Simulation summary

Crystal  Space group  System  Functional  Result
neodymium copper antimonide Nd₃Cu₃Sb₄  #220  -  r²SCAN+rVV10  shear modulus 56 GPa; elastic modulus (E) 137 GPa
manganese iron silicide Mn₂Fe₇Si₃  #156  (112̄0) surface  r²SCAN  surface energy 2.11 J m⁻²